First-principles data

vdW-DF-cx run on BaCo2B2 in I4/mmm finished: density of states within about 0.4 eV of the Fermi level = 0.413 states/eV per atom